Simulation summary

We ran PET-OMat-S (machine-learned potential) on Rh2Sn3Si (No. 42) and found that its cell volume per atom is 18.8 Å³/atom.
We ran hybrid DFT (HSE06) on Ta2CN (No. 164) and found that its cell volume per atom is 11.1 Å³/atom.
We ran PET-OMat-S+D3(BJ) (machine-learned potential) on MgCdS2 (No. 160) and found that its cell volume per atom is 23.7 Å³/atom.
We ran SG4 on TiZn5Sb (No. 123) and found that its cell volume per atom is 16.9 Å³/atom.
When InAl3Se4 (P63mc) (at 1.5 GPa) is calculated with r2SCAN+D3(BJ), the cell volume per atom is 24.8 Å³/atom.
When Al2BiSbO8 (No. 65) is calculated with DFT (LDA), the cell volume per atom is 10.5 Å³/atom.
When TlNbO4 (No. 13) is calculated with AM05, the cell volume per atom is 13.0 Å³/atom.
We ran rigid-ion Morse (force field) on ZrSnO4 (No. 65) and found that its cell volume per atom is 12.4 Å³/atom.